Computed values

BaGe$_{2}$Cl$_{6}$ [C2/m] by vdW-DF-cx → net magnetization 0.00 μB/atom
Ti$_{2}$Mo$_{5}$S$_{13}$ [P6$_{3}$/m] by r2SCAN → net magnetization 0.00 μB/atom
Rh$_{3}$PbC [Pm$\bar{3}$m] by r2SCAN → net magnetization 0.00 μB/atom
Gd2O2Se [P-3m1] by r2SCAN → net magnetization 0.00 μB/atom
CaScGe$_{2}$ [Pmmn] by PBEsol → net magnetization 0.00 μB/atom
Ag$_{2}$SiSe$_{3}$ [P$\bar{1}$] by r2SCAN+rVV10 → net magnetization 0.00 μB/atom
AcPtP [P6$_{3}$/mmc] by r2SCAN → net magnetization 0.00 μB/atom
TlInBr$_{4}$Cl$_{2}$ [C2/m] by r2SCAN+rVV10 → net magnetization 0.00 μB/atom
UAs2 [P4/nmm] by r2SCAN → net magnetization 0.00 μB/atom
Pb$_{7}$Bi$_{2}$Te$_{10}$ [R$\bar{3}$m] by r2SCAN → net magnetization 0.00 μB/atom
Ir4ZnB3 [Amm2] by r2SCAN → net magnetization 0.00 μB/atom
Ta$_{3}$WC$_{4}$ [Pm$\bar{3}$m] by r2SCAN → net magnetization 0.00 μB/atom